[rev-vdW-DF2] 2H-MoSSe (P6₃mc, hexagonal): CBM effective mass = 0.58 mₑ
[HSE] Be6Cd2Zn4Te11Br (Cm), close pair (remark: doubtful): total spin magnetic moment of the cell = 0.000 Bohr magnetons
[r2SCAN-L] Cu₃Si, slab cut parallel to the (0001) plane, about 8 Å thick, with Pd for the outermost Cu (remark: doubtful): work function = 4.83 eV
[AM05] YRhSb (F4̄3m, cubic), (110) facet, 4.6 Å film (remark: doubtful: it includes the strain energy of another functional's geometry): surface energy σ = 1.16 J/m²
[HSE] SrSbO2Cl (Cmcm): volume = 18.9 Å3/atom
[r²SCAN] WSiO₄ (I4₁md, tetragonal): volume = 9.5 Å3/atom
[GGA-PBEsol] InSb2Se, sheet: a = 4.028 Å, thickness excluding van der Waals radii = 5.253 Å
[HSE] Hf2ZrSiC4 (P3m1), In substituting for Si, 1 in 4: calculated largest eigenvalue gap in the neighborhood of the Fermi level = 1.199 eV, calculated HOMO-LUMO gap = 0.067 eV, total spin magnetic moment of the cell = 1 Bohr magnetons, largest on-site spin moment = 0.189 Bohr magnetons
[GGA-PBEsol] CoSn₂ (I4/mcm, tetragonal), Ti replacing Sn (TiSn), 1 in 16: substitution energy E_sub = -0.46 eV
[HSE] BaCrS₂ (P4/nmm, tetragonal), (100) facet, 4.5 Å film (remark: doubtful): electron affinity = 2.83 eV
[GGA-PBEsol] NbRh2Cu (P4/mmm), Ni substituting for Cu, 1 in 8: substitution energy E_sub = -0.40 eV
[HSE] K2ScTlI6 (R3): calculated largest eigenvalue gap in the neighborhood of the Fermi level = 3.516 eV, calculated HOMO-LUMO gap = 3.516 eV
[PET-OMat-S (machine-learned potential)] Cd₄MgZnS₆ (P1, triclinic): volume = 24.5 Å3/atom
[GGA-PBEsol] Ca₂ScAg₃ (P4/mmm, tetragonal): electronic density of states near the Fermi level (within about 0.4 eV) = 0.728 states/eV per atom
[GGA-PBEsol] TaRhCoZn (I4̄m2, tetragonal), (100) facet, 6.0 Å film: calculated band-gap energy = 0.00 eV
[LAK] Ca₃PBr₂Cl (P4/mmm, tetragonal): E_form = -2.18 eV/atom
[GGA-PBEsol] V₃FeGaSe₈ (R3m, rhombohedral), neutral Se vacancy (Vac_{Se}) (next to 1 Fe and 2 V), 26-atom cell, from the pure elements: energy of formation = 3.19 eV
[r²SCAN] Zr₂Co₆B (Fm3̄m, cubic), neutral B vacancy (VB), 36-atom cell, from the pure elements: energy of formation = 2.18 eV
[HSE] ordered SrHf₀.₅Ti₀.₅O₃ (C2/m, monoclinic), Sn replacing Ti (SnTi), 1 in 4: a = 9.804 Å, length of lattice vector b = 5.674 Å, lattice constant c = 5.695 Å, average distance from the dopant site to its 6 nearest neighbors = 2.032 Å, atomic volume change ΔΩ/Ω0 = 1.367 %
[GGA-PBEsol] ilmenite LiNbO₃, La replacing Nb (LaNb), 1 in 8: a = 5.338 Å, lattice constant c = 14.25 Å, average distance from the dopant site to its 6 nearest neighbors = 2.474 Å, atomic volume change ΔΩ/Ω0 = 4.023 %
[SOGGA] FeCo₄Ni₃B₄ (Amm2, orthorhombic), Ga replacing Ni (GaNi) (next to 4 B, 6 Co, 1 Fe and 4 Ni), 1 in 9 (remark: doubtful): electronic density of states near the Fermi level (within about 0.4 eV) = 0.883 states/eV per atom, spin polarization ratio near the Fermi energy = -14.50 %, total spin magnetic moment of the cell = 9.527 Bohr magnetons, largest on-site spin moment = 1.880 Bohr magnetons
[r2SCAN+D4] Ga₄BP₄Sb (R3m, rhombohedral): volume = 19.8 Å3/atom
[optB88-vdW] Ti₂PS₂ (R3̄m, rhombohedral), free-standing 2D crystal, 1 layer: work function = 5.84 eV
[r²SCAN] Ge₅Si₂C (Pm, monoclinic), Al replacing Ge (AlGe) (site 4 of 5), 5% Al: a = 6.528 Å, length of lattice vector b = 3.771 Å, lattice constant c = 6.628 Å, average distance from the dopant site to its 4 nearest neighbors = 2.413 Å, atomic volume change ΔΩ/Ω0 = 0.222 %
[PBEsol+DMFT] Zr₆CuAs₂, slab cut parallel to the (101̄0) plane, about 13 Å thick (on the ordered crystal's own axes), with Hf for the outermost Zr: largest lasting magnetic moment of any d shell in the paramagnetic regime = 0.010 Bohr magnetons, largest instantaneous d-shell moment m_inst = 0.543 Bohr magnetons, quasiparticle mass enhancement = 1.001
[GGA-PBEsol] Ta2V3W (R-3m), neutral V vacancy, 24-atom cell: electronic density of states near the Fermi level (within about 0.4 eV) = 0.845 states/eV per atom
[rev-vdW-DF2] Cr (Pm-3n), Sb substituting for Cr (14-fold site), 1 in 32 (remark: doubtful: it includes the strain energy of another functional's geometry): substitution energy E_sub = 1.45 eV
[r²SCAN] Ca2Ni6GeC (R-3m), Ag substituting for Ni, 1 in 24: substitution energy E_sub = 1.10 eV
[r²SCAN] BaYAgS₂Se (Cmcm, orthorhombic), neutral Ba vacancy (VBa), 36-atom cell, from the pure elements: energy of formation = 6.61 eV
[r²SCAN] Nb₂W₄Mo₃ (P3̄m1, trigonal): a = 4.512 Å, lattice constant c = 8.295 Å
[HSE] Nb2Cr3Al (R-3m), Cd substituting for Al, 1 in 4: electronic density of states near the Fermi level (within about 0.4 eV) = 0.466 states/eV per atom
[GGA-PBEsol] Ge2Si13C (Cm), neutral Si vacancy (site 6 of 13), 32-atom cell: mean outward relaxation of the nearest neighbours around the defect = -0.317 Å, max. displacement of host atoms = 0.828 Å